PBEsol predicts that ordered Ag2Te0.5Se0.5 (space group P4mm) has a volume of 24.4 Å³ per atom.